{"formula": "Ru(EtCp)2 adsorbed on bare TiN(100)", "case": "intact molecule, surface coverage 0.86 nm^-2", "xc": "rev-vdW-DF2", "remark": "the same calculation in r2SCAN+rVV10 missed its lab check", "adsorption energy (negative if bound) [eV]": -0.85}
{"formula": "bare (111) face of copper", "case": "reaction thiophene → C4H3S* + H* (by C-H scission), 0.88 nm² supercell, gas pressure 10 Pa", "xc": "transition-state theory on optB88-vdW//r2SCAN+rVV10", "remark": "r2SCAN+rVV10 missed its lab check on sticking probabilities; assumes that the H is carried off", "log10 of the net rate per site in s⁻¹, ignoring competing reactions (150 °C)": -8.1, "log10 of the net rate per site in s⁻¹, ignoring competing reactions (250 °C)": -6.4, "log10 of the net rate per site in s⁻¹, ignoring competing reactions (350 °C)": -5.2, "log10 of the net rate per site in s⁻¹, ignoring competing reactions (450 °C)": -4.3}
{"formula": "amorphous InGaZnO_x (In/Ga/Zn molar ratio 1/1/4)", "case": "In atom (bonded to 6 O at 2.11 to 2.59 Å), quenched structure 2, no defects", "xc": "DFT (r2SCAN)", "remark": "such values missed their lab check, which had only other elements; a learned potential made the glass", "quadrupole coupling C_Q of ¹¹⁵In [MHz]": 234, "field-gradient asymmetry η": 0.16}
{"formula": "otherwise H-covered Si(110)", "case": "band of the Si-C stretch of CH3 bonded to Si (mixed with the wag of SiH2 bonded to C and Si; one mode per cell) at the reacting site after the step SiH3CH3(g) → SiH2CH3* + H* (at two bonded surface atoms (bare Si and bare Si)), 1.3 nm² cell", "xc": "DFT-PBEsol", "remark": "not checked against measurements; the product may have lower forms; rough, from few k-points", "infrared intensity (per cell, summed over both in-plane directions) [km/mol]": 5.6}
{"formula": "amorphous InGaZnO_x (In/Ga/Zn molar ratio 3/1/2)", "case": "O atom (bonded to 2 In and 1 Ga; 2.60 Å from the defect) at an O vacancy holding one H (charge -1; as H on metal; the missing O was bonded to 3 In and 1 Zn; nearest metals In at 1.7 Å, In at 2.1 Å, In at 2.5 Å, In at 2.7 Å and Zn at 3.7 Å)", "xc": "LAK on r2SCAN geometries", "remark": "such values missed their lab check; a learned potential made the glass; it may ionize in a larger cell; metals trap two of the electrons, and in HSE06 such forms are almost never as stable as charge +1", "quadrupole coupling C_Q of ¹⁷O [MHz]": 4.79}
{"formula": "amorphous SiO2 surface with OH at an areal density of 4.1 nm⁻²", "case": "N atom (in C4H12NSi; bonded to 2 C and Si; accepting an H bond from O) of the adsorbed product of the step O-H* + SiMe2(NMe2)2 → O-SiMe2(NMe2)* + HNMe2, coverage 0.69 × 10¹⁴ cm⁻²", "xc": "r2SCAN+rVV10", "remark": "one small patch, and a learned potential made the glass; the surface is metastable, as it has a lower form; the product may have lower forms", "bond length N-C [Å]": 1.47, "bond length N-Si [Å]": 1.77, "hydrogen-bond length from H to its acceptor (accepted from O) [Å]": 1.61, "height above the adsorbate-free surface's top heavy atom [Å]": 0.4}
{"formula": "Ru_n (n = 6) on bare rutile-phase TiO2(110)", "case": "lowest-energy 2D structure, lying flat", "xc": "r2SCAN+rVV10", "remark": "depends on the slab's thickness; the flat form isn't level", "shortest Ru-Ru distance within the cluster [Å]": 2.26, "shortest distance to a surface O atom [Å]": 2.01, "net Bader charge on the cluster [e]": 1.36, "net Hirshfeld spin moment on the cluster [μB]": 2.0, "adhesion energy against the free cluster frozen in this shape (positive if bound) [eV]": 7.72}
{"formula": "AlCl2F* on Al/Co-terminated CoAl(110)", "xc": "optB88-vdW//rev-vdW-DF2", "remark": "the same calculation in rev-vdW-DF2 missed its lab check; some starts fell apart, so it may be short-lived", "adsorption energy (negative if bound) [eV]": -2.05, "formation energy (against Al(s), HCl(g), HF(g) and H2(g)) [eV]": -5.60}
{"formula": "bare (010) surface of NiSi (space group Pnma, b < a and b < c)", "case": "Si atom (in Cl3Si; bonded to 3 Cl, and to Si of the surface) of reacted SiCl4 (split into Cl3Si (on Ni and Si) and Cl (on Si)), coverage 0.89 × 10¹⁴ cm⁻²", "xc": "RPBE ΔSCF on r2SCAN+rVV10 geometries", "remark": "not checked against measurements; the thin slab distorts; the surface is metastable, as it has a lower form; other products may be lower", "core-level Si 2p3/2 binding-energy shift (relative to Si bonded to 4 Cl in gaseous SiCl4, after adding the adsorbate-free surface's work function) [eV]": -3.53}
{"formula": "pristine (110) facet of NiAl", "case": "recoil ejection of Al from the surface, kick along the outward normal to the Al atom, which has 6 Al-Ni and 4 Al-Al bonds to the surface and is outermost, 0.92 nm² cell at 0 K", "xc": "r2SCAN molecular dynamics", "remark": "not checked against measurements", "threshold recoil energy [eV]": 6.42, "ratio of the threshold recoil energy to the frozen-atom removal energy": 1.02}
{"formula": "vapor-phase Ru(CO)4(OH2) splitting into neutral Ru(CO)3(OH2) and CO fragments", "xc": "PBE0-D3(BJ)//ωB97X-D3(BJ)", "remark": "not checked against measurements", "bond dissociation energy at 0 K [eV]": 1.16}
{"formula": "CsCl-type OsAl(110) capped with a thin melt-quenched SiO2 layer", "case": "layer with 38 atoms nm⁻², mean of 2 structures, cell cross-section 102 Å²", "xc": "LAK + Boltzmann transport", "remark": "the same calculation in r2SCAN missed its lab check on pure metals; a learned potential made the layer; the bare face reconstructs in this cell", "diffuseness 1 - p of electron scattering (share of drift momentum lost, 0 if specular)": 0.774, "added resistivity times thickness per surface of a thick film (averaged over current directions) [μΩ cm nm]": 8.57, "added resistivity times thickness per surface of a thick film (current along [001]) [μΩ cm nm]": 4.98, "added resistivity times thickness per surface of a thick film (current along [1-10]) [μΩ cm nm]": 12.16}
{"formula": "zinc-blende GeSi", "case": "P at the Ge position, ordered cell, defect charge +1, defect density 1e20 cm⁻³, relaxation time approximation at 300 K, scattering by free carriers not included", "xc": "PBEsol (partly with r2SCAN force constants) + T-matrix and Boltzmann transport", "remark": "the same calculation in r2SCAN missed its lab check on dopants that give free carriers; the real, disordered material conducts heat much less well", "phonon frequency (below which 50% of the heat is carried) [THz]": 1.7, "phonon mean free path (below which 50% of the heat is carried) [nm]": 990}
{"formula": "2H-MoS2 (space group P63/mmc) with V replacing 4.17% of the Mo atoms (7.7×10²⁰ cm⁻³)", "case": "layered bulk crystal, periodic neutral dopants, pristine r2SCAN+rVV10 cell, no SOC", "xc": "r2SCAN on r2SCAN+rVV10 geometries", "remark": "the same calculation in HSE06 missed its lab check", "optical effective mass of the holes [m_e]": 0.900, "unscreened plasma energy [eV]": 1.09}
{"formula": "free-standing (100) slab of nonpolar orthorhombic (Pbcn) Hf0.5Zr0.5O2 with 6 cation layers", "case": "indices in the a, b, c = 4.9, 5.7, 5.2 Å setting, Hf/Zr alternating plane by plane, after adsorption of 2 H2O per side per 30 Å² cell", "xc": "r2SCAN+rVV10", "remark": "not checked against measurements; sensitive to the arrangement of H; the k-mesh can miss a band edge", "electron affinity (from the bulk band edge, mean of both faces) [eV]": 2.32}
{"formula": "Ru at the Cu(111)/TiN(111) coincidence interface with N-terminated TiN", "case": "one impurity atom per 0.66 nm², near-coincidence match of 4:3 surface cells, in-plane rotation 30°, misfit accommodated by straining TiN -2.4% and -2.4%", "xc": "RPBE", "remark": "the same calculation in r2SCAN missed its lab check; an idealized interface, with no sites tried inside the TiN; the two sides sheared, so it depends on the coverage", "Rice-Wang change in the work of separation per solute atom (negative if embrittling) (solute on the TiN fracture surface) [eV]": 0.28}